PBE+D3(BJ) gives a neutral S vacancy in TaWS2Se2 (P-6m2) (24-atom cell, from the pure elements) an E_f of 4.02 eV.
MACE-MPA-0 (machine-learned potential) predicts that a neutral Al-on-N antisite (site 1 of 2) in AlHf4N3 (No. 194) (48-atom cell, μ_i = μ_i(pure element)) has an E_f of 6.53 eV.
RPBE predicts that a neutral vacancy on the O sublattice (site 4 of 4) in Al2AsPO8 (No. 82) (24-atom cell, μ_i = μ_i(pure element)) (remark: doubtful: it includes the strain energy of another functional's geometry) has an E_f of 2.62 eV.
SevenNet-0 (machine-learned potential) predicts that a neutral vacancy on the Li sublattice (site 2 of 2) in ordered LiTa0.5Nb0.5O3 (No. 146) (40-atom cell, μ_i = μ_i(pure element)) has an E_f of 4.32 eV.
MACE-MPA-0 (machine-learned potential) gives a neutral H interstitial in MnRbSb (No. 129) (-1.5% biaxial epitaxial strain on (001) (ordered-phase indexing), 24-atom simulation cell, elemental phases as reference) (remark: doubtful) an E_f of -0.05 eV.
PET-OMat-S (machine-learned potential) gives a neutral Mo-on-S antisite (site 1 of 6) in ordered MoS1.5Te0.5 (No. 156) (36-atom cell, μ_i = μ_i(pure element)) (remark: doubtful: it includes the strain energy of another functional's geometry) an E_f of 4.81 eV.
PBE gives a neutral vacancy on the N sublattice (site 2 of 8) in ordered Sn1.5Ge1.5N4 (No. 6) (28-atom cell, μ_i = μ_i(pure element)) (remark: doubtful: it includes the strain energy of another functional's geometry) an E_f of 1.34 eV.
PBEsol predicts that a neutral vacancy on the C sublattice (site 1 of 3) in ordered Si1.5Ge0.5C (No. 25) (24-atom cell, μ_i = μ_i(pure element)) has an E_f of 1.93 eV.
r2SCAN predicts that a neutral vacancy on the O sublattice (site 4 of 4) in MoRe3O12 (No. 123) (32-atom cell, μ_i = μ_i(pure element)) (remark: doubtful) has an E_f of 3.84 eV.
r2SCAN gives a neutral O interstitial in β-Si3N4 (No. 176) (28-atom supercell, Si-rich conditions) (remark: doubtful: it includes the strain energy of another functional's geometry) an E_f of 1.68 eV.
r2SCAN predicts that the neutral Cd self-interstitial in ordered CdAs0.5P1.5 (No. 5) (24-atom cell, μ_i = μ_i(pure element)) has an E_f of 1.55 eV.
r2SCAN gives a neutral Cd vacancy in CdZn2S2Se (I-4m2) (30-atom cell, from the pure elements) an E_f of 4.10 eV.
rev-vdW-DF2 predicts that a neutral Te-on-S antisite in ordered GeS0.25Se0.5Te0.25 (No. 6) (32-atom cell, μ_i = μ_i(pure element)) has an E_f of 0.67 eV.
PBE predicts that a neutral vacancy on the Sn sublattice in SnMgN2 (No. 187) (32-atom cell, μ_i = μ_i(pure element)) has an E_f of 5.91 eV.
r²SCAN+rVV10 gives a neutral vacancy on the Ta sublattice (next to 8 Ta) in ordered Ta0.75Nb0.25 (No. 225) (32-atom supercell, Ta-rich conditions) an E_f of 3.22 eV.
PET-OMat-S (machine-learned potential) gives a neutral B-on-S antisite (site 1 of 3) in K3Na3B2S6 (P-1) (28-atom cell, from the pure elements) an E_f of 5.36 eV.
PBEsol gives a neutral Zr-on-Cu antisite in ZrCuSi2 (P4/nmm) (32-atom cell, from the pure elements) an E_f of 1.50 eV.
LDA predicts that a neutral vacancy on the Se sublattice (site 3 of 3) in HfSSe (No. 8) (27-atom cell, μ_i = μ_i(pure element)) (remark: doubtful: it includes the strain energy of another functional's geometry) has an E_f of 3.42 eV.
PBE gives a neutral vacancy on the Ag sublattice (site 2 of 2) in AgLi (No. 156) (36-atom supercell, Ag-rich conditions) an E_f of 0.91 eV.
AM05 predicts that a neutral Ti-on-Hf antisite in Ti2Hf (No. 164) (24-atom supercell, Ti-rich conditions) (remark: doubtful: it includes the strain energy of another functional's geometry) has an E_f of 0.07 eV.
SevenNet-0 (machine-learned potential) predicts that a neutral vacancy on the Ga sublattice in ordered Ga0.5Al1.5O3 (No. 146) (40-atom cell, μ_i = μ_i(pure element)) has an E_f of 8.11 eV.
PET-OMat-S (machine-learned potential) gives a neutral vacancy on the Ca sublattice in ordered Ca3Sn0.5Ge0.5O (No. 225) (30-atom cell, μ_i = μ_i(pure element)) an E_f of 1.80 eV.
WC gives a neutral In-on-Ga antisite (site 5 of 5) in ordered In0.375Ga0.625N (No. 156) (48-atom cell, μ_i = μ_i(pure element)) (remark: doubtful: it includes the strain energy of another functional's geometry) an E_f of 1.08 eV.
PBEsol gives a neutral vacancy on the N sublattice (5-fold site) in Al2YN3 (No. 36) (36-atom cell, μ_i = μ_i(pure element)) an E_f of 4.78 eV.